With MVS, we obtain for Ce₃FeSn intermetallic [Pm-3m] a density of states within about 0.2 eV of the Fermi energy of 2.381 states/eV per atom, a spin polarisation in the vicinity of the Fermi level of 68.00 % and a largest on-site spin moment of 0.766 μB.
With PBEsol, we obtain for Ir₂NiCu₂Al₅ intermetallic [Cm] (+1.5% (010) biaxial strain) a density of states within about 0.2 eV of the Fermi energy of 0.412 states/eV per atom, a strain energy per atom of 5.459 meV/atom and an average in-plane normal stress (+ tensile, − compressive) of 3.996 GPa.
With r2SCAN, we obtain for Pd₅Cu₃ intermetallic [P4/mmm] (under +0.75% shear between [100] and [001]) a density of states within about 0.2 eV of the Fermi energy of 0.947 states/eV per atom, a strain energy per atom of 0.220 meV/atom and a shear stress σs of 0.681 GPa.
Calculations on Ni₃Si (trinickel silicide) [Fm-3m] with PBEsol yield a density of states within about 0.2 eV of the Fermi energy of 0.660 states/eV per atom and a Fermi-surface average of vF of 4.547 10⁵ m/s.
With PBEsol, we obtain for Ir₂Ni₂Ge₃Si [Pm] ((010) in-plane biaxial strain of +3%, no out-of-plane cell relaxation) a density of states within about 0.2 eV of the Fermi energy of 0.330 states/eV per atom, a strain energy per atom of 29.58 meV/atom and an average in-plane normal stress (+ tensile, − compressive) of 10.46 GPa.
Calculations on TiCrIrZn [F-43m] (-3% uniaxial strain along [001]) with rSCAN yield a density of states within about 0.2 eV of the Fermi energy of 0.103 states/eV per atom, a spin polarisation in the vicinity of the Fermi level of 54.81 % and a largest on-site spin moment of 2.940 μB.
Calculations on WPt₂Se₃Te₃ [Cm] (P = 4 GPa) with HISS yield a density of states within about 0.2 eV of the Fermi energy of 0.379 states/eV per atom.
Calculations on CoNb intermetallic [Pm-3m] with MS1 yield a density of states within about 0.2 eV of the Fermi energy of 0.426 states/eV per atom, a Fermi-surface average of vF of 5.309 10⁵ m/s, a spin polarisation in the vicinity of the Fermi level of 18.36 % and a largest on-site spin moment of 1.638 μB.
With r2SCAN, we obtain for Ta₅Cr₃ intermetallic [P4/mmm] a density of states within about 0.2 eV of the Fermi energy of 1.145 states/eV per atom.
Calculations on fluorite-type PtSn₂ with PBEsol yield a density of states within about 0.2 eV of the Fermi energy of 0.348 states/eV per atom and a Fermi-surface average of vF of 8.784 10⁵ m/s.
With HSE06, we obtain for AlAsS₂ [P2/c] (P = 3 GPa) a density of states within about 0.2 eV of the Fermi energy of 0.114 states/eV per atom.
Calculations on Sn₂SiGe₅C₂ [Cm] ((001) in-plane biaxial strain of +2%, no out-of-plane cell relaxation) with PBEsol yield a density of states within about 0.2 eV of the Fermi energy of 0.077 states/eV per atom, a strain energy per atom of 8.527 meV/atom and an average in-plane normal stress (+ tensile, − compressive) of 3.563 GPa.